Computed values

* clean GaN(10-10) (ε<sub>∥</sub> = −3.0%), neutral Si atom on Ga's site, 1.24 nm² supercell: rev-vdW-DF2//r²SCAN+rVV10 (remark: r2SCAN+rVV10 missed its lab check; includes a rearrangement of the surface; its electronic state is in doubt; the reference has a trapped carrier, so it depends on that one's depth) ΔE<sub>seg</sub> from layer 6 to layer 3, negative when the atom prefers layer 3 -0.32 eV